When a Ga vacancy with added H near the interface of amorphous SiO2 on amorphous InGaZnO4 (model 2) (2.4 Å into the amorphous InGaZnO4 from interface 1) is calculated with TASK (remark: one site in one model; a metastable level in HSE06; the defect moves or rebonds away from this site; includes a wider rearrangement of the stack; the same calculation in HSE06 missed its lab check), the defect level (+2/+1) above E<sub>V</sub> of a-InGaZnO<sub>4</sub> is 1.20 eV.
We ran TASK on V_O + S near the interface of a-Al<sub>2</sub>O<sub>3</sub> on a-InGaZnO<sub>4</sub> (5.1 Å into the amorphous Al2O3 from interface 1) (remark: one site in one model; the same calculation in HSE06 missed its lab check) and found that its defect level (+2/0) above E<sub>V</sub> of a-InGaZnO<sub>4</sub> is 0.76 eV.